r2SCAN+rVV10 run on antiparallel bilayer SnSe2 with AbC AcB stacking, anion positions in capital letters, lowest atomic plane first finished: interlayer spacing between the facing atomic planes = 3.107 Å, interlayer shear mode of rigid layers = 16.1 cm-1, interlayer breathing mode of rigid layers = 26.0 cm-1
detailed balance with unit sticking on r2SCAN+rVV10//rev-vdW-DF2 run on surface fragment Al(Me-amd)(C2H5)2 on the Al/Co-terminated (110) face of CoAl, Me-amd: N,N'-dimethylacetamidinate (remark: the same calculation in rev-vdW-DF2 missed its lab check on binding energies; the slab's lower magnetic state isn't used) finished: log10 of the desorption rate constant in s⁻¹ (200 °C) = -1.7, log10 of the desorption rate constant in s⁻¹ (300 °C) = 2.3, log10 of the desorption rate constant in s⁻¹ (400 °C) = 5.1
LAK on r2SCAN geometries run on amorphous In-Ga-Zn-O (In:Ga:Zn = 3:2:1), In atom (bonded to 6 O; 3.36 Å from the defect) at interstitial H (charge -1; as a hydroxyl; nearest metals Zn at 2.3 Å, In at 2.5 Å, Ga at 2.6 Å, In at 2.8 Å and In at 3.4 Å) (remark: such values missed their lab check, which had only other elements; a learned potential made the glass; it may ionize in a larger cell; metals trap two of the electrons, and in HSE06 such forms are almost never as stable as charge +1) finished: quadrupole coupling C_Q of ¹¹⁵In = 65 MHz
LDA on rescaled PBEsol geometries run on Cu (Fm-3m), (100) slab, no reconstruction (remark: not checked against measurements) finished: surface energy = 1.97 J/m2; vs experimental value: surface energy = 1.7 J/m² (single crystal, (100) face, 300 K)
r2SCAN+rVV10//rev-vdW-DF2 run on reaction Al(Me-amd)Cl2* → AlCl2* + Me-amd* on Al-terminated θ-CuAl2(001), Me-amd: N,N'-dimethylacetamidinate (remark: the same calculation in rev-vdW-DF2 missed its lab check) finished: activation barrier from the adsorbed reactant = 0.65 eV, energy of the transition state relative to the gas-phase reactant = -1.35 eV
r²SCAN run on bcc Mo(110) / 4 atomic planes of fcc Ir(111) / bcc Mo(110) junction, stack listed bottom to top, 14:15:14 surface unit cells, maximum strain 1.5%, twist between close-packed rows of successive crystals 11° then 11° (remark: an idealized interface) finished: net Bader charge per area of the lower Mo = 4.9 e/nm², net Bader charge per area of the Ir = -9.8 e/nm², net Bader charge per area of the upper Mo = 4.9 e/nm²
rev-vdW-DF2 run on surface fragment Al(Me-amd)(C2H5)2 on the Al/Ni-terminated (110) face of NiAl, Me-amd: N,N'-dimethylacetamidinate finished: zero-point energy change on adsorption = 0.07 eV, net Bader charge on the adsorbate = -0.34 e, work function change on adsorption (one adsorbate per 1.64 nm²) = -0.76 eV, highest harmonic wavenumber of the adsorbate = 3083 cm-1
r2SCAN+rVV10 run on anatase cell of 8 TiO2 units in which gallium replaces 2 of the titanium atoms and chlorine replaces 2 of the oxygen atoms, space group P21, fully optimized lattice, most stable atomic arrangement found (remark: not checked against measurements; the anatase cell is probably only metastable) finished: mean bond length of Ti = 1.918 Å, effective coordination number of Ti = 5.1, mean bond length of Ga = 1.864 Å, effective coordination number of Ga = 3.3
rev-vdW-DF2 run on antiparallel bilayer of CdI2-type CaCl2 on InSe in AbbA BaC stacking, stacking sequence read from the bottom up, capital letters denote anions, lattice-matched by strain (remark: not checked against measurements) finished: electrostatic potential step (vacuum above minus below) = 47.2 mV, interlayer shear mode of rigid layers = 17.6 cm-1, interlayer breathing mode of rigid layers = 32.0 cm-1
HSE06 on r2SCAN geometries run on amorphous InGaZnO4, H atom (of a hydroxyl; nearest O at 0.981 and 1.90 Å; its O has In at 2.14 Å (which has 6 O), Zn at 2.21 Å (6 O)) at interstitial H (charge +1; as a hydroxyl; nearest metals Zn at 2.5 Å, Zn at 2.5 Å, In at 2.6 Å, In at 2.8 Å and In at 3.1 Å) (remark: such values missed their lab check, which had only other elements; a learned potential made the glass; includes a lasting rearrangement of the glass) finished: quadrupole coupling C_Q of ²H = 0.247 MHz, field-gradient asymmetry η = 0.09
HSE06 on r2SCAN geometries run on amorphous In-Ga-Zn-O (In:Ga:Zn = 10:1:1), O atom (bonded to 3 In and 1 Ga; 3.37 Å from the defect) at an O vacancy holding one H (charge -1; as H on metal; the missing O was bonded to 3 In and 1 Zn; nearest metals In at 1.7 Å, In at 2.0 Å, In at 2.3 Å, In at 3.5 Å and In at 3.9 Å) (remark: such values missed their lab check; a learned potential made the glass; it may ionize in a larger cell; metals trap two of the electrons, and in HSE06 such forms are almost never as stable as charge +1) finished: quadrupole coupling C_Q of ¹⁷O = 3.88 MHz
LAK on r2SCAN geometries run on amorphous In-Ga oxide (In:Ga = 2:1), Ga atom (bonded to 4 O; 3.33 Å from the defect) at interstitial H (charge +1; as a hydroxyl; nearest metals Ga at 2.3 Å, Ga at 2.5 Å, In at 2.7 Å, In at 3.1 Å and In at 3.3 Å) (remark: such values missed their lab check; a learned potential made the glass; includes a lasting rearrangement of the glass) finished: quadrupole coupling C_Q of ⁷¹Ga = 18.2 MHz
r2SCAN with HSE06 band edges run on ordered Sc0.125Al0.875N (Cm), tantalum interstitial, ordered alloy (remark: a lower state may be missing; spin-orbit coupling matters here, and is left out; less sure for a partly filled d or f shell; the host's gap may be too narrow) finished: transition level above valence band (+2/+1) = 3.49 eV, transition level below conduction band (+2/+1) = 1.86 eV, transition level above valence band (+1/0) = 4.12 eV, transition level below conduction band (+1/0) = 1.23 eV, transition level above valence band (0/-2) = 4.58 eV, transition level below conduction band (0/-2) = 0.77 eV
transition-state theory on HSE06-D3(BJ)//r2SCAN+rVV10 run on amorphous SiO2 with 4.1 OH per nm², tetrakis(dimethylamido)hafnium adsorbed on a full inhibitor layer of (3-aminopropyl)triethoxysilane (bound by APTES + H* → SiC7H18NO2* + C2H6O; 1.4 per nm²), 1.45 nm² cell (remark: not checked against measurements; one patch of a glass that a learned potential made; the slab has a lower form; with estimated vibrations) finished: log10 of the rate constant of molecular desorption in s⁻¹ (150 °C) = 11.8
HSE06 on r2SCAN geometries run on Ge (Fd-3m) with Al on 1.85% of the Ge sites (8.1×10²⁰ cm⁻³), periodic array of neutral dopants, at the undoped r2SCAN lattice, no spin-orbit coupling, conduction band edge taken at L (remark: not checked against measurements) finished: Fermi level below the valence band edge (undoped host with as many holes in jellium) = 0.367 eV
PBEsol ΔSCF on r2SCAN+rVV10 geometries run on bare (110)-oriented molybdenum surface, O atom (bonded to C and Al, and to 2 Mo of the surface) of intact adsorbed AlMe2(OiPr), at a coverage of 0.89/nm² (remark: its lab check passed, but had no case like this; at best metastable, as a reacted form is lower) finished: core-level O 1s binding energy (from the Fermi level, calibrated to one measured line) = 532.23 eV
HSE06 (relaxed in HSE06) run on substitutional N on the O site in amorphous In-Zn-O (In:Zn = 1:3), in place of an O atom that was bonded to two Zn (1.92, 2.15 Å) and two In (2.17, 2.43 Å) (remark: a learned potential made the glass; not checked against measurements, and a related check on crystals missed; one site in one model; includes a lasting rearrangement of the glass) finished: reaction energy of filling the O vacancy (negative if favourable) (from ½N2, charge 0 when empty and -1 when filled, Fermi level at the conduction band minimum) = 0.68 eV, reaction energy of filling the O vacancy (negative if favourable) (from ½N2, charge +2 when empty and -1 when filled, Fermi level at the conduction band minimum) = 0.77 eV
r2SCAN+rVV10//rev-vdW-DF2 run on cyclo-CH(SiCl2)CHCHCHCH adsorption structure on NiSi(111) with Ni/Si surface termination (remark: the same calculation in rev-vdW-DF2 missed its lab check) finished: formation energy (against HCl(g), SiH4(g), CH4(g) and H2(g)) = 2.28 eV
ωB97M-V/C-PCM//B3LYP-D4 run on aqueous-phase HOCl oxidation of the Ge-H bond in the GeH(GeH3)2-H cluster model of Ge, 3 extra explicit waters, c(etchant) = 1 mol/L, oxidation in one step (remark: this method missed its lab check) finished: Gibbs energy of the reactant complex relative to the separated reactants (25 °C) = 46.3 kJ/mol, Gibbs energy of the transition state relative to the separated reactants (Ge-O forms, H-O forms, Ge-H breaks and O-Cl breaks, 25 °C) = 139.3 kJ/mol, Gibbs energy of the product complex relative to the separated reactants (25 °C) = -293.9 kJ/mol
transition-state theory on rev-vdW-DF2//r2SCAN+rVV10 run on clean (100) surface of TiN, reaction Ru(chd)(CO)3 → C9H7O3Ru* + H* (by C-H scission, on the surface's metal atoms; Ru(chd)(CO)3 = tricarbonyl(1,3-cyclohexadiene)ruthenium) at a full inhibitor layer of pyridine (bound by pyridine → C5H4N* + ½ H2; 4.5 per nm²), 1.78 nm² periodic slab, gas held at 10 Pa (remark: not checked against measurements; from a constrained structure, not a true saddle; its electronic state is in doubt; with estimated vibrations) finished: log10 of the rate constant of the reaction from the adsorbed state in s⁻¹ (250 °C) = -21.3
RPBE//r2SCAN+rVV10 run on chlorinated monoclinic HfO2(-111), with 9.2 Cl per nm², reaction Hf(py)* + pyridine(g) → Hf(py)2* (py = pyridine) at a top Hf atom (originally bonded to 4 O and 3 Cl), 1.31 nm² cell (remark: not checked against measurements; a state may be metastable; crowded by its periodic images; includes the strain of a crowded layer; may include a rearrangement of the surface) finished: reaction energy of the ligand's uptake = 0.36 eV
DFT-LDA run on Mg-substituted polar orthorhombic ZrO2 with Mg on 3.12% of cation sites and 1.56% of the O sites vacant to compensate it, (111) film, +1% biaxial strain, Zr31MgO63 SQS cell, single domain, axis 1 = long axis, axis 3 ∥ P (fluorite reference) (remark: not checked against measurements) finished: elastic constant C11 = 349 GPa, elastic constant C22 = 376 GPa, elastic constant C33 = 373 GPa, elastic constant C23 = 127 GPa, elastic constant C13 = 112 GPa, elastic constant C12 = 140 GPa
r²SCAN run on substitutional Li on the W site in amorphous WN, average over sites (remark: a learned potential made the glass) finished: Bader charge of Li = 0.88 e, Bader volume of Li = 3.0 Å³, magnetic moment of Li = 0.0 μB, distance from Li to its nearest atom = 2.02 Å
ωB97M-V//ωB97X-D3(BJ) run on gaseous YCl2(OMe), name: dichloro(methoxo)yttrium (remark: not checked against measurements) finished: vertical ionization energy = 10.57 eV, adiabatic ionization energy = 9.76 eV, vertical electron affinity = 0.83 eV, adiabatic electron affinity = 0.99 eV, anion vertical detachment energy = 1.19 eV
r2SCAN+rVV10 run on phosphorus-doped oxide (PSG) with 1 P per 8 Si (Si32P4O74 cell), reaction P=O + H2O → P(OH)-OH of one molecule with one P=O bond, at one 1.45 Å bond picked for a low transition state and for a low product, with the attacked P bonded to 4 O, and the double bond's O to 1 P, in the product (remark: the glass is a bond-switching model) finished: Bader charge of the attacked P = 3.77 e, Bader charge of the double bond's O = -1.40 e, Bader charge of the molecule's O = -1.42 e, Bader charge of the transferred H = 0.67 e
scalar-relativistic ωB97M-V run on free pair of neutral lithium and rhenium atoms, for the lowest-energy unrestricted determinant found (remark: unlike r2SCAN's) finished: net number of unpaired spins (0.9 Å apart) = 2, net number of unpaired spins (1 Å apart) = 2
PBEsol + defect scattering theory run on NiSi2 (Fm-3m), off-center Cl on the Si site (remark: not checked against measurements; the real crystal may never be dilute in its defects) finished: residual resistivity in the dilute limit = 22.8 μΩ cm per at.%
r2SCAN+rVV10 run on tetragonal (P42/nmc) phase of HfO2 doped with Mn on 6.25% of cation sites, with 3.12% of the O sites vacant for charge compensation, stress-free, Hf30Mn2O62 SQS supercell, one configuration (remark: the tetragonal cell is distorted, and is tetragonal only on average) finished: mean Bader charge of Mn = 1.52 e, mean Bader charge of Hf = 2.73 e, mean Bader charge of O = -1.37 e
rev-vdW-DF2 run on Co(acac)3 in the solid state, P21/c phase, molecular solid, 4 formula units in each primitive cell finished: mean Co-O bond length = 1.889 Å, shortest intermolecular O-H contact = 2.32 Å, shortest intermolecular H-H contact = 2.17 Å, shortest intermolecular C-H contact = 2.75 Å, shortest intermolecular Co-C contact = 4.32 Å
ωB97M-V/C-PCM//B3LYP-D4 run on the aqueous reaction SiF(GeH3)3 + H2O → SiF(OH)(GeH3)2 + GeH4, undissociated molecules at 1 mol/L in pure water, no explicit solvent (remark: checked against only a few measurements) finished: Gibbs energy of reaction at 25 °C = -93.2 kJ/mol
ωB97M-V/C-PCM//B3LYP-D4 run on oxidation of the Si-Si bond in the silicon cluster model SiH2(OH)-SiH2OH by H2O2 in aqueous solution, 3 extra explicit H2O, [etchant] = 1 M, multistep oxidation pathway (remark: this method missed its lab check; the change with temperature is unreliable) finished: log10 of the Eyring rate per bond in s⁻¹ (80 °C, 1 mol/L of etchant) = -1.5
r2SCAN+rVV10 run on initially bare α-Al2O3(0001), after replacing 5.1 O per nm² by 2 F each, removal of one surface atom as AlF3(g), 1.37 nm² cell (remark: not checked against measurements; an upper bound) finished: removal energy (at the easiest site found, with any ligands taken from the surface) = 4.21 eV